When diffusion of gallium along a Σ7 (321)[-111] symmetrical tilt grain boundary in face-centered cubic aluminum is calculated with DFT-r2SCAN (remark: this method missed its lab check; may depend on the cell's width), the Ga interstitial(cy) migration barrier along [-111] is 0.86 eV and the Ga interstitial(cy) migration barrier along [1-45] is 0.86 eV.